Within HISS, Cd replacing In (CdIn) (site 2 of 2) in NaScIn2Cl6 (R3) (1 in 8) is found to have a calculated HOMO-LUMO energy gap ΔEHL of 1.825 eV, a total spin magnetic moment of the cell of 1 Bohr magnetons and a highest spin magnetic moment among all atomic sites of 0.515 Bohr magnetons.
Within hybrid DFT (HSE06), copper(II) orthovanadate (Cu3V2O8) (P2_1/c) (remark: not the ground state) is found to have a calculated HOMO-LUMO energy gap ΔEHL of 2.668 eV and a highest spin magnetic moment among all atomic sites of 0.764 Bohr magnetons.
Al substituting for In (site 1 of 7) in In7P2As3Sb2 (Cm) (1 in 21) was studied in hybrid DFT (HSE06), where its calculated HOMO-LUMO energy gap ΔEHL equals 0.140 eV.
Sn replacing In (SnIn) in LaPd6In (P4/mmm) (1 in 4) was studied in hybrid DFT (HSE06), where its calculated HOMO-LUMO energy gap ΔEHL equals 0.000 eV.
Within hybrid DFT (HSE06), Mg replacing Ru (MgRu) in SrRu2O6 (P-31m) (16.7% Mg) is found to have a calculated HOMO-LUMO energy gap ΔEHL of 0.000 eV.
Within hybrid DFT (HSE06), Ta replacing Mg (TaMg) in NiAs-type magnesium telluride (P6_3/mmc) (1 in 36) (remark: doubtful) is found to have a calculated HOMO-LUMO energy gap ΔEHL of 0.528 eV.
A neutral Mg vacancy in Li2MgMnF6 (R3) (40-atom cell) was studied in hybrid DFT (HSE06) (remark: doubtful: the k-mesh, or the interpolation on it, may be too coarse), where its calculated HOMO-LUMO energy gap ΔEHL equals 0.060 eV.
Within hybrid DFT (HSE06), Co replacing Sn (CoSn) in NaCl-type tin monoselenide (1 in 16) (remark: doubtful: the moment doesn't fit the electron count, so bands are partly filled on this k-mesh) is found to have a calculated HOMO-LUMO energy gap ΔEHL of 0.000 eV, a total spin magnetic moment of the cell of 2.75 Bohr magnetons and a highest spin magnetic moment among all atomic sites of 2.563 Bohr magnetons.
Within hybrid DFT (HSE06), Ca2AuZn2As3 (P6_3/mmc) is found to have a calculated HOMO-LUMO energy gap ΔEHL of 0.050 eV.
A neutral vacancy on the Si sublattice (VSi) (site 4 of 4) in Ge3Si4 (R-3m) (42-atom cell) was studied in SOGGA11, where its calculated HOMO-LUMO energy gap ΔEHL equals 0.000 eV.
A neutral vacancy on the Si sublattice (VSi) (site 5 of 7) in GeSi13 (Imm2) (70-atom cell) was studied in hybrid DFT (HSE06), where its calculated HOMO-LUMO energy gap ΔEHL equals 0.181 eV.
As replacing Se (AsSe) (next to 5 Ba and 1 Ca) in ordered Ba0.75Ca0.25Se (Cmmm) (1 in 16) was studied in DSH, where its calculated HOMO-LUMO energy gap ΔEHL equals 1.538 eV, its total spin magnetic moment of the cell equals 1 Bohr magnetons and its highest spin magnetic moment among all atomic sites equals 0.635 Bohr magnetons.
Bi replacing Te (BiTe) (next to 3 Cd and 1 Zn) in ordered Cd0.2Zn0.8Se0.4Te0.6 (Cm) (1 in 9) was studied in hybrid DFT (HSE06), where its calculated HOMO-LUMO energy gap ΔEHL equals 0.000 eV.
Within hybrid DFT (HSE06), Rh replacing Ag (RhAg) in chalcopyrite silver aluminium sulfide (1 in 10) is found to have a calculated HOMO-LUMO energy gap ΔEHL of 1.852 eV, a total spin magnetic moment of the cell of 2 Bohr magnetons and a highest spin magnetic moment among all atomic sites of 1.507 Bohr magnetons.
Within r2SCAN+rVV10, Au replacing Ni (AuNi) in inverse spinel nickel ferrite (Imma) (1 in 4) is found to have a calculated HOMO-LUMO energy gap ΔEHL of 0.000 eV.
A neutral vacancy on the Al sublattice (VAl) (site 3 of 3) in ordered Ga0.625Al0.375As0.5Sb0.5 (Cm) (32-atom cell) was studied in DFT (PBEsol), where its calculated HOMO-LUMO energy gap ΔEHL equals 0.000 eV.
Within DFT (r2SCAN), Al replacing Zn (AlZn) (site 2 of 6) in MgZn6O7 (R3m) (4.17% Al) is found to have a calculated HOMO-LUMO energy gap ΔEHL of 0.000 eV.
Ge substituting for Al (site 1 of 2) in In2Ga3Al2P7 (R3m) (25% Ge) was studied in DFT (PBEsol), where its calculated HOMO-LUMO energy gap ΔEHL equals 0.000 eV.
Within MN15, Re replacing Ta (ReTa) in wolframite-type scandium tantalate (P2/c) (1 in 4) is found to have a calculated HOMO-LUMO energy gap ΔEHL of 3.895 eV and a total spin magnetic moment of the cell of 2 Bohr magnetons.
S substituting for Cr in C40 CrSi2 (P6222) (1 in 9) was studied in DFT (PBEsol), where its calculated HOMO-LUMO energy gap ΔEHL equals 0.000 eV.
Cr replacing Sn (CrSn) in chalcopyrite-type zinc tin antimonide (1 in 8) was studied in hybrid DFT (HSE06) (remark: doubtful: the moment doesn't fit the electron count, so bands are partly filled on this k-mesh), where its calculated HOMO-LUMO energy gap ΔEHL equals 0.000 eV, its total spin magnetic moment of the cell equals 3 Bohr magnetons and its highest spin magnetic moment among all atomic sites equals 3.730 Bohr magnetons.
Within LAK, a neutral native Sb interstitial (Sb_i) in ordered Ga0.25Al0.75Sb (Amm2) (32-atom cell) is found to have a calculated HOMO-LUMO energy gap ΔEHL of 0.000 eV.
Neutral H at an interstitial site (H_i) in ordered Sn0.25Ge0.375Si0.375 (Amm2) (32-atom cell) was studied in DFT (r2SCAN) (remark: doubtful: the moment doesn't fit the electron count, so bands are partly filled on this k-mesh), where its calculated HOMO-LUMO energy gap ΔEHL equals 0.000 eV.
Neutral antisite P on the In sublattice (PIn) in ordered In0.2Al0.8P0.8Sb0.2 (R3m) (40-atom cell) was studied in DFT (r2SCAN), where its calculated HOMO-LUMO energy gap ΔEHL equals 0.000 eV.